Computed values

Formula & Symmetry & Method & Debye temperature from elastic constants [K] \\
\hline
Mg$_2$CdZnS$_4$ & Cm, monoclinic & SevenNet-0 (machine-learned potential) & 302.9 \\
Ta$_2$WB$_4$ & Immm, orthorhombic & GGA-PBEsol & 594.1 \\
Ba$_2$Pt$_3$Ga & Pmm2, orthorhombic & GGA-PBEsol & 167.9 \\
Cd$_2$Zn$_3$SSe$_4$ & R3m, rhombohedral & HISS & 252.3 \\
La2AsSe & P4/mmm & HSE06 & 283.9 \\
Ba$_2$Ag & P-3m1, trigonal & HSE06 & 93.42 \\
Ta₄WMoCu₂ & No. 38 & GGA-PBEsol & 302.6 \\
CdI$_2$Cl & C2, monoclinic & GGA-PBEsol & 72.53 \\
Ti2TaSn & P4/mmm & GGA-PBEsol & 337.3 \\
Sc2InAlN4 & P3m1 & GGA-PBEsol & 485.8 \\
Ta$_3$WCo$_2$ & Fmm2, orthorhombic & HSE06 & 345.3 \\
Sn3Ge4C3 & Cm & MACE-MPA-0 (machine-learned potential) & 247.2 \\
PdSnSe2 & R-3m & GGA-PBEsol & 241.1 \\
Cu2CdSnS2Se2 & C2 & GGA-PBEsol & 247.3 \\
InAlBSb$_3$ & Cm, monoclinic & r²SCAN & 287.7 \\
SnHg$_3$Se$_2$Te$_2$ & Fmm2, orthorhombic & LDA & 164.1 \\